{"formula": "Cr5FeIr2N2", "sg": "I4/mmm", "xc": "GGA-PBEsol", "formation energy from the elements [eV/atom]": -0.34}
{"formula": "Zr4Te3Se", "sg": "I4mm", "xc": "SevenNet-l3i5 (machine-learned potential)", "G_H [GPa]": 19.60, "Young's modulus (Voigt–Reuss–Hill average) [GPa]": 49.21, "ω_max(Γ) of the simulation cell [cm^-1]": 185.2, "mixing enthalpy with respect to P4/nmm ZrSe and P4/nmm ZrTe [meV per atom]": -3.767, "ν_H": 0.255, "aggregate compressional wave velocity V_P [km/s]": 3.028}